## cubic RuAl (Pm-3m, #221), free-standing wire, 1.84 nm across and running along [100],, 60 atoms per unit cell, composition Al30Ru30, T = 300 K, transport along the wire axis, projected onto atomic spheres
r²SCAN results
remark: magnetic here, unlike the bulk, perhaps spuriously; functionals differ widely on its moments; the k-mesh may miscount a channel
fraction of the ballistic conductance carried by undercoordinated atoms: 45.0 %

## cubic Cu (Fm-3m, #225), free-standing (100) slab, 5.01 nm thick,, 28 atomic layers thick, [011] transport at 300 K, states projected onto atom-centered spheres
r²SCAN results
relative contribution of atomic layer 13 from the top to the ballistic conductance: 3.6 %
relative contribution of atomic layer 14 from the top to the ballistic conductance: 3.6 %

## cubic Al3Sc (Pm-3m, #221), free-standing (111) slab, 1.89 nm thick,, thickness: 8 atomic layers, top-side adsorbate: ordered O at 3.5 atoms/nm², temperature: 300 K, transport direction: [10-1], partitioning: atomic-sphere projection
r²SCAN results
layer-resolved ballistic conductance fraction (layer 6 from the top, mixed Al–Sc plane): 11.0 %
layer-resolved ballistic conductance fraction (layer 7 from the top, mixed Al–Sc plane): 14.7 %
layer-resolved ballistic conductance fraction (layer 8 from the top, mixed Al–Sc plane): 16.1 %

## cubic CoSi2 (Fm-3m, #225), free-standing (111) slab, 3.07 nm thick,, 30-atomic-layer slab, Si-terminated on both sides, unrelaxed spacing of 0.77 Å to the subsurface Co layer, T = 300 K, transport along [10-1], projected onto atomic spheres
r²SCAN results
layer-resolved ballistic conductance fraction (layer 1 from the top, Si plane): 1.8 %
layer-resolved ballistic conductance fraction (layer 2 from the top, Co plane): 9.6 %
layer-resolved ballistic conductance fraction (layer 3 from the top, Si plane): 1.3 %
layer-resolved ballistic conductance fraction (layer 4 from the top, Si plane): 1.0 %
layer-resolved ballistic conductance fraction (layer 5 from the top, Co plane): 7.7 %
layer-resolved ballistic conductance fraction (layer 6 from the top, Si plane): 1.1 %